DFT results

Crystal	Symmetry	Theory	Formation energy per atom [eV per atom]
Ba6 Ni5 O15	R32, No. 155	vdW-DF2	-2.1
Ti3CrCN	Amm2	GGA-PBEsol	-0.9
Co2 Pt1 Rh5	I4/mmm, No. 139	GGA-PBEsol	0.0
Al2CS	I-42d	LDA	-0.6